Relaxed structures from a DFT study of B on N's site at the coherent twin boundary through the cations on (111) in ZrN (Fm-3m)

They can include metastable forms and reference structures, such as a clean host or a free molecule. Learned potentials proposed many of the starting structures, and made any amorphous part.

A guest at one site (BN125Zr126), relaxed in r2SCAN:
252
Lattice="9.7285 0 0 -4.8643 8.4252 0 0 0 37.2119" pbc="T T T"
Zr 1.622 0.937 1.276
Zr 4.864 0.945 1.289
Zr 8.106 0.937 1.276
Zr 0 3.74 1.276
Zr 3.251 3.74 1.289
Zr 6.478 3.74 1.289
Zr -1.626 6.555 1.276
Zr 1.626 6.555 1.276
Zr 4.864 6.552 1.276
N 0 1.886 2.616
N 3.253 1.878 2.604
N 6.476 1.878 2.604
N -1.616 4.684 2.585
N 1.616 4.684 2.585
N 4.864 4.669 2.604
N -3.231 7.482 2.616
N 0 7.483 2.585
N 3.231 7.482 2.616
Zr 0 0 3.905
Zr 3.257 0.007 3.917
Zr 6.472 0.007 3.917
Zr 1.634 2.817 3.917
Zr 4.864 2.808 3.944
Zr 8.094 2.817 3.917
Zr 0 5.617 3.92
Zr 3.242 5.601 3.917
Zr 6.487 5.601 3.917
N 1.613 0.931 5.264
N 4.864 0.928 5.278
N 8.115 0.931 5.264
N 0 3.736 5.263
N 3.236 3.748 5.278
N 6.493 3.748 5.278
N -1.629 6.557 5.263
N 1.629 6.557 5.263
N 4.864 6.562 5.264
Zr 0 1.876 6.582
Zr 3.246 1.874 6.572
Zr 6.483 1.874 6.572
Zr -1.621 4.681 6.578
Zr 1.621 4.681 6.578
Zr 4.864 4.677 6.572
Zr -3.239 7.487 6.582
Zr 0 7.488 6.578
Zr 3.239 7.487 6.582
N 0 0 7.849
N 3.243 0.001 7.855
N 6.486 0.001 7.855
N -1.622 2.808 7.855
N 1.622 2.808 7.855
N 4.864 2.808 7.858
N -3.243 5.616 7.855
N 0 5.617 7.857
N 3.243 5.616 7.855
Zr 1.622 0.936 9.255
Zr 4.864 0.936 9.256
Zr 8.107 0.936 9.255
Zr 0 3.744 9.255
Zr 3.243 3.744 9.256
Zr 6.486 3.744 9.256
Zr -1.622 6.553 9.255
Zr 1.622 6.553 9.255
Zr 4.864 6.553 9.255
N 0 0 10.654
N -1.62 2.809 10.656
N 1.62 2.809 10.656
N 4.864 2.808 10.656
N -3.242 5.617 10.656
N 0 5.617 10.657
N 3.242 5.617 10.656
N -1.621 8.424 10.656
N 1.621 8.424 10.656
Zr 0 1.872 11.935
Zr 3.243 1.872 11.934
Zr 6.486 1.872 11.934
Zr -1.622 4.68 11.936
Zr 1.622 4.68 11.936
Zr 4.864 4.681 11.934
Zr -3.243 7.489 11.935
Zr 0 7.489 11.936
Zr 3.243 7.489 11.935
N 1.622 0.937 13.242
N 4.864 0.937 13.242
N 8.106 0.937 13.242
N 0 3.745 13.242
N 3.243 3.744 13.242
N 6.485 3.744 13.242
N -1.621 6.553 13.242
N 1.621 6.553 13.242
N 4.864 6.552 13.242
Zr 0 0 14.591
Zr 3.242 0 14.592
Zr 6.486 0 14.592
Zr -1.621 2.808 14.592
Zr 1.621 2.808 14.592
Zr 4.864 2.808 14.592
Zr -3.243 5.617 14.592
Zr 0 5.617 14.593
Zr 3.243 5.617 14.592
N 0 1.872 15.912
N 3.243 1.872 15.911
N 6.486 1.872 15.911
N -1.622 4.681 15.912
N 1.622 4.681 15.912
N 4.864 4.681 15.911
N -3.243 7.489 15.912
N 0 7.489 15.912
N 3.243 7.489 15.912
Zr 1.621 0.936 17.222
Zr 4.864 0.936 17.222
Zr 8.107 0.936 17.222
Zr 0 3.745 17.223
Zr 3.243 3.745 17.222
Zr 6.486 3.745 17.222
Zr -1.621 6.553 17.223
Zr 1.621 6.553 17.223
Zr 4.864 6.553 17.222
N 0 0 18.55
N 3.243 0 18.55
N 6.485 0 18.55
N -1.622 2.809 18.55
N 1.622 2.809 18.55
N 4.864 2.808 18.55
N -3.243 5.616 18.55
N 3.243 5.616 18.55
N 0 5.617 18.55
Zr 0 1.872 19.877
Zr 3.243 1.872 19.877
Zr 6.485 1.872 19.877
Zr -1.621 4.681 19.878
Zr 1.621 4.681 19.878
Zr 4.864 4.68 19.877
Zr -3.243 7.489 19.877
Zr 0 7.489 19.878
Zr 3.243 7.489 19.877
N 1.621 0.936 21.188
N 4.864 0.936 21.188
N 8.107 0.936 21.188
N 0 3.744 21.188
N 3.243 3.745 21.188
N 6.486 3.745 21.188
N -1.622 6.553 21.188
N 1.622 6.553 21.188
N 4.864 6.553 21.188
Zr 0 0 22.509
Zr 3.242 0 22.508
Zr 6.486 0 22.508
Zr -1.621 2.808 22.508
Zr 1.621 2.808 22.508
Zr 4.864 2.808 22.507
Zr -3.243 5.617 22.508
Zr 0 5.617 22.508
Zr 3.243 5.617 22.508
N 0 1.873 23.858
N 3.243 1.872 23.858
N 6.485 1.872 23.858
N -1.621 4.681 23.858
N 1.621 4.681 23.858
N 4.864 4.68 23.858
N -3.242 7.489 23.858
N 0 7.488 23.858
N 3.242 7.489 23.858
Zr 1.621 0.936 25.165
Zr 4.864 0.936 25.164
Zr 8.107 0.936 25.165
Zr 0 3.744 25.166
Zr 3.242 3.745 25.164
Zr 6.486 3.745 25.164
Zr -1.622 6.553 25.166
Zr 1.622 6.553 25.166
Zr 4.864 6.553 25.165
N 0 0 26.446
N 3.243 0.001 26.444
N 6.486 0.001 26.444
N 1.622 2.808 26.444
N 4.864 2.808 26.443
N 8.106 2.808 26.444
N 0 5.617 26.444
N 3.244 5.616 26.444
N 6.485 5.616 26.444
Zr 0 1.873 27.845
Zr 3.242 1.872 27.845
Zr 6.486 1.872 27.845
Zr -1.621 4.681 27.844
Zr 1.621 4.681 27.844
Zr 4.864 4.681 27.845
Zr -3.243 7.489 27.845
Zr 0 7.489 27.844
Zr 3.243 7.489 27.845
N 3.243 -0.001 29.245
N 6.486 -0.001 29.245
N -1.621 2.809 29.245
N 1.621 2.809 29.245
N 4.864 2.808 29.243
N -3.242 5.617 29.245
N 0 5.617 29.242
N 3.242 5.617 29.245
N 0 0 29.251
Zr 1.625 0.938 30.518
Zr 4.864 0.937 30.522
Zr 8.104 0.938 30.518
Zr 0 3.748 30.528
Zr 3.244 3.744 30.522
Zr 6.485 3.744 30.522
Zr 4.864 6.549 30.518
Zr -1.618 6.551 30.528
Zr 1.618 6.551 30.528
N 0 1.863 31.835
N 3.235 1.868 31.837
N 6.493 1.868 31.837
N -1.628 4.677 31.822
N 1.628 4.677 31.822
N 4.864 4.689 31.837
N -3.251 7.494 31.835
N 0 7.497 31.822
N 3.251 7.494 31.835
Zr 0 0 33.195
Zr -1.623 2.824 33.183
Zr 1.623 2.824 33.183
Zr 4.864 2.808 33.18
Zr -3.23 5.608 33.183
Zr 0 5.617 33.156
Zr 3.23 5.608 33.183
Zr -1.607 8.418 33.183
Zr 1.607 8.418 33.183
N 1.633 0.943 34.484
N 4.864 0.942 34.515
N 8.095 0.943 34.484
N 3.248 3.741 34.515
N 6.48 3.741 34.515
N 0 3.756 34.496
N -1.611 6.547 34.496
N 1.611 6.547 34.496
N 4.864 6.539 34.484
Zr 0 1.873 35.824
Zr 3.239 1.87 35.824
Zr 6.49 1.87 35.824
Zr -1.613 4.685 35.811
Zr 1.613 4.685 35.811
Zr 4.864 4.686 35.824
Zr -3.242 7.488 35.824
Zr 0 7.48 35.811
Zr 3.242 7.488 35.824
B 0 0 37.156
N 3.273 0 37.156
N 6.456 0 37.156
N -1.636 2.834 37.156
N 1.636 2.834 37.156
N 4.864 2.808 37.151
N -3.228 5.591 37.156
N 0 5.617 37.161
N 3.228 5.591 37.156
